An Au interstitial defect (Au_i) in Al2MgO4 spinel was studied in HSE06 (remark: a lower state may be missing; this method missed its lab check), where its lowest charge state that is stable equals -1 e.